DFT results

Compound; Space group; Functional; Remark; Bulk modulus divided by modulus of rigidity; Speed of longitudinal sound waves [km/s]; Transverse sound velocity [km/s]; Mean sound velocity vm [km/s]; ΘD [K]; Minimum phonon thermal conductivity [W/(m K)]; measured
tetragonal Ba3CaZn2; No. 99; r2SCAN; metallic, and in good metals electrons carry most of the heat; 1.59; 2.73; 1.59; 1.77; 154; 0.28; -
orthorhombic VCoAl; No. 63; r2SCAN; metallic, and in good metals electrons carry most of the heat; 1.52; 7.23; 4.28; 4.74; 615; 1.7; -
monoclinic Pd3Cu5Au3; No. 8; r2SCAN; metallic, and in good metals electrons carry most of the heat; 3.89; 4.12; 1.80; 2.03; 250; 0.73; -
cubic Si; No. 217; r2SCAN; -; 1.68; 8.59; 4.95; 5.49; 582; 1.3; "Si (Fd-3m): longitudinal speed of sound 8430 m/s, transverse speed of sound 5.35 km/s (298 K, isotropic average from elastic moduli); Si (phase not stated): Debye temperature 645 K (listed as high-temperature value)"
hexagonal Sc3Zr3CuTe2; No. 189; r2SCAN; metallic, and in good metals electrons carry most of the heat; 1.56; 5.46; 3.21; 3.56; 382; 0.86; -
tetragonal Sr2OTe; No. 129; r²SCAN+rVV10; -; 2.33; 3.97; 2.07; 2.32; 231; 0.50; -
orthorhombic SrF3; No. 63; r2SCAN; -; 2.84; 4.74; 2.32; 2.61; 319; 0.88; -
tetragonal Hf2TiCu; No. 123; r2SCAN; metallic, and in good metals electrons carry most of the heat; 2.37; 4.21; 2.19; 2.45; 277; 0.69; -
hexagonal Ti3Co2Sn3; No. 189; r2SCAN; metallic, and in good metals electrons carry most of the heat; 1.76; 5.24; 2.98; 3.31; 384; 0.95; -
orthorhombic Sc3CuSe; No. 63; r2SCAN; metallic, and in good metals electrons carry most of the heat; 2.19; 5.31; 2.83; 3.16; 342; 0.81; -
tetragonal Mn2Al; No. 139; r2SCAN; metallic, and in good metals electrons carry most of the heat; 1.14; 5.80; 3.69; 4.06; 507; 1.3; -
cubic Cr3Fe; No. 223; r2SCAN; metallic, and in good metals electrons carry most of the heat; 0.94; 5.80; 3.84; 4.21; 546; 1.4; -